Simulation summary

MoP (space group P-6m2), freestanding 3.02 nm (0001) film, 19-atomic-layer slab, Mo termination on both surfaces, ordered F overlayer adsorbed on the upper one at a coverage of 5.5 atoms/nm², 300 K, current ∥ [11-20] by r2SCAN (remark: not checked against measurements) -> ballistic electrical conductance per unit width with a rigid -0.2 eV shift of the Fermi level 20.1 G₀/nm, ballistic electrical conductance per unit width with a rigid -0.1 eV shift of the Fermi level 21.1 G₀/nm, ballistic electrical conductance per unit width with a rigid +0.1 eV shift of the Fermi level 19.7 G₀/nm, ballistic electrical conductance per unit width with a rigid +0.2 eV shift of the Fermi level 20.0 G₀/nm
Au (space group Fm-3m), freestanding 0.71 nm (111) film, 3 atomic layers thick, top surface covered by an ordered nitrogen overlayer at 6.8 atoms nm⁻², T = 300 K, current ∥ [10-1] by r2SCAN (remark: not checked against measurements; the adsorbed layer is unstable against desorbing as molecules) -> ballistic conductance per unit width G/W 4.55 G₀/nm, ballistic conductance per unit cross-sectional area 0.494 ×10¹⁵ S/m², area-normalized ballistic conductance relative to bulk 0.547, fraction of bulk conductivity at the same constant scattering time 0.303, fraction of the adsorbate-free film's ballistic conductance along the same lattice direction 0.511
Os2Al3 (space group I4/mmm), freestanding 1.88 nm (101) film, atomic layers: 31, termination: Al on both faces, as-cut spacing to next Al layer: 0.59 Å, temperature: 300 K, transport direction: [010] by PBEsol + non-self-consistent spin-orbit coupling on rescaled r²SCAN geometries (remark: not checked against measurements; functionals differ widely on its moments; run without spin, though it may be magnetic) -> ballistic electrical conductance per unit width with a rigid -0.2 eV shift of the Fermi level 14.8 G₀/nm, ballistic electrical conductance per unit width with a rigid -0.1 eV shift of the Fermi level 12.7 G₀/nm, ballistic electrical conductance per unit width with a rigid +0.1 eV shift of the Fermi level 11.6 G₀/nm, ballistic electrical conductance per unit width with a rigid +0.2 eV shift of the Fermi level 9.25 G₀/nm
TiSi (space group Pnma), free-standing 1.75 nm thick (001) film, 28 atomic layers, both faces Si/Ti-terminated and cut 1.13 Å above the next Si/Ti layer, 300 K, current along [010] by RPBE on rescaled r²SCAN geometries (remark: not checked against measurements) -> ballistic conductance per unit width G/W 5.42 G₀/nm, ballistic conductance per unit cross-sectional area 0.238 ×10¹⁵ S/m², area-normalized ballistic conductance relative to bulk 0.943, fraction of bulk conductivity at the same constant scattering time 0.613
TiSi2 (space group Fddd), freestanding 1.24 nm (010) film, 18-atomic-layer slab, a shortest and c longest, Si termination on both sides, each cut 0.72 Å above the next Ti plane, ordered O overlayer adsorbed on the top side at a coverage of 4.9 atoms nm⁻², T = 300 K, I ∥ [100] by RPBE on rescaled r²SCAN geometries (remark: not checked against measurements) -> ballistic conductance per unit width G/W 8.35 G₀/nm, ballistic conductance per unit cross-sectional area 0.519 ×10¹⁵ S/m², area-normalized ballistic conductance relative to bulk 0.784, fraction of bulk conductivity at the same constant scattering time 0.557, fraction of the adsorbate-free film's ballistic conductance along the same lattice direction 0.905
CoSi (space group P213), free-standing 0.62 nm thick (110) film, 12 atomic layers, both faces Si-terminated and cut 0.58 Å above the next Co/Si layer, with 3.7 O atoms/nm² adsorbed in an ordered layer on the top face, 300 K, current along [001] by PBEsol on rescaled r²SCAN geometries (remark: not checked against measurements; functionals differ widely on its moments) -> ballistic electrical conductance per unit width with a rigid -0.2 eV shift of the Fermi level 2.26 G₀/nm, ballistic electrical conductance per unit width with a rigid -0.1 eV shift of the Fermi level 2.83 G₀/nm, ballistic electrical conductance per unit width with a rigid +0.1 eV shift of the Fermi level 2.31 G₀/nm, ballistic electrical conductance per unit width with a rigid +0.2 eV shift of the Fermi level 2.56 G₀/nm
Co (space group P63/mmc), free-standing 0.79 nm thick (0001) film, 4 atomic layers, with 9.6 N atoms/nm² adsorbed in an ordered layer on the top face, 300 K, current along [11-20] by r²SCAN on rescaled PBEsol geometries (remark: not checked against measurements; a lower magnetic state may have been missed) -> ballistic electrical conductance per unit width with a rigid -0.2 eV shift of the Fermi level 8.58 G₀/nm, ballistic electrical conductance per unit width with a rigid -0.1 eV shift of the Fermi level 8.69 G₀/nm, ballistic electrical conductance per unit width with a rigid +0.1 eV shift of the Fermi level 7.90 G₀/nm, ballistic electrical conductance per unit width with a rigid +0.2 eV shift of the Fermi level 8.54 G₀/nm
NbAs (space group I41md), freestanding 0.69 nm (100) film, 4 atomic layers thick, top surface covered by an ordered chlorine overlayer at 2.4 atoms nm⁻², T = 300 K, current ∥ [010] by PBEsol + non-self-consistent spin-orbit coupling on rescaled r²SCAN geometries (remark: not checked against measurements; a slightly lower magnetic state may exist) -> ballistic electrical conductance per unit width with a rigid -0.2 eV shift of the Fermi level 3.27 G₀/nm, ballistic electrical conductance per unit width with a rigid -0.1 eV shift of the Fermi level 3.04 G₀/nm, ballistic electrical conductance per unit width with a rigid +0.1 eV shift of the Fermi level 3.43 G₀/nm, ballistic electrical conductance per unit width with a rigid +0.2 eV shift of the Fermi level 2.69 G₀/nm